Simulation summary

Ag2PdO2 (space group Immm) / r2SCAN meta-GGA (remark: without LO-TO splitting) / highest Γ-point phonon frequency: 474 cm-1